With DFT (r2SCAN), we obtain for wurtzite-type AlN with magnesium substituted on 25% and titanium on 25% of the cation sites (cell relaxed to zero stress, single Al24Mg12Ti12N48 SQS, all units switched together via the layered hexagonal phase) (remark: the same calculation in r2SCAN+rVV10 missed its lab check; probably an upper bound; real films switch at far lower fields) an Ec,int from the path's maximum slope, forward direction of 10.3 MV/cm and a theoretical intrinsic coercivity from the steepest slope of the polarization-reversal path, backward of 8.4 MV/cm.

Calculations on polar orthorhombic (Pca21) Hf0.5Zr0.5O2 with Y on 6.25% of the cation sites, compensating vacancies on 1.56% of the O sites and uncompensated vacancies on 1.56% of the O sites (stress-free, one quasi-random Hf15Zr15Y2O62 cell, uniform polarization reversal with oxygen crossing the cation planes, through Pbcm) with r2SCAN+rVV10 (remark: this method missed its lab check; real films switch at far lower fields) yield an Ec,int from the path's maximum slope, forward direction of 15.9 MV/cm and a theoretical intrinsic coercivity from the steepest slope of the polarization-reversal path, backward of 15.4 MV/cm.

With DFT (r2SCAN), we obtain for polar orthorhombic (Pca21) ZrO2 with Ca on 3.12% of the cation sites and compensating vacancies on 1.56% of the O sites ((001) film at -2% biaxial strain, one quasi-random Zr31CaO63 cell, uniform polarization reversal with oxygen crossing the cation planes, through Pbcm) (remark: the same calculation in r2SCAN+rVV10 missed its lab check; real films switch at far lower fields) an Ec,int from the path's maximum slope, forward direction of 16.4 MV/cm and a theoretical intrinsic coercivity from the steepest slope of the polarization-reversal path, backward of 17.6 MV/cm.

Calculations on wurtzite-type GaN with magnesium substituted on 4.17% and zirconium on 4.17% of the cation sites (cell relaxed to zero stress, single Ga44Mg2Zr2N48 SQS, all units switched together via the layered hexagonal phase) with DFT (PBEsol) (remark: the same calculation in r2SCAN+rVV10 missed its lab check; real films switch at far lower fields) yield an Ec,int from the path's maximum slope, forward direction of 34.6 MV/cm and a theoretical intrinsic coercivity from the steepest slope of the polarization-reversal path, backward of 33.6 MV/cm.

Calculations on polar orthorhombic (Pca21) Hf0.5Zr0.5O2 with Sc on 6.25% of the cation sites and Ta on 6.25% of the cation sites (stress-free, one quasi-random Hf14Zr14Sc2Ta2O64 cell, uniform polarization reversal through the tetragonal structure) with r2SCAN+rVV10 (remark: this method missed its lab check; real films switch at far lower fields) yield an Ec,int from the path's maximum slope, forward direction of 14.2 MV/cm and a theoretical intrinsic coercivity from the steepest slope of the polarization-reversal path, backward of 15.4 MV/cm.

With DFT (PBEsol), we obtain for polar orthorhombic (Pca21) Hf0.5Zr0.5O2 with Mg on 3.12% of the cation sites and compensating vacancies on 1.56% of the O sites ((111) film at +2% biaxial strain, one quasi-random Zr16Hf15MgO63 cell, uniform polarization reversal with the polar and spacer layers swapping roles) (remark: the same calculation in r2SCAN+rVV10 missed its lab check; another path to the same state is lower; real films switch at far lower fields) an Ec,int from the path's maximum slope, forward direction of 13.0 MV/cm and a theoretical intrinsic coercivity from the steepest slope of the polarization-reversal path, backward of 11.8 MV/cm.

Calculations on polar orthorhombic (Pca21) Hf0.5Zr0.5O2 with Ce on 3.12% of the cation sites (zero stress, one Zr16Hf15CeO64 SQS supercell, coherent switching path through the t-phase) with DFT (PBEsol) (remark: the same calculation in r2SCAN+rVV10 missed its lab check; real films switch at far lower fields) yield an Ec,int from the path's maximum slope, forward direction of 12.8 MV/cm and a theoretical intrinsic coercivity from the steepest slope of the polarization-reversal path, backward of 12.9 MV/cm.

With DFT (PBEsol), we obtain for Hf0.5Zr0.5O2 (polar orthorhombic, Pca2_1) co-doped with La on 3.12% and Y on 3.12% of cation sites, with charge-compensating vacancies on 1.56% of the O sublattice (0 GPa, one Hf15Zr15LaYO63 quasirandom supercell, spatially uniform +P to −P switching, cross-plane oxygen motion through Pbcm) (remark: the same calculation in r2SCAN+rVV10 missed its lab check; real films switch at far lower fields) an Ec,int from the path's maximum slope, forward direction of 16.7 MV/cm and a theoretical intrinsic coercivity from the steepest slope of the polarization-reversal path, backward of 17.3 MV/cm.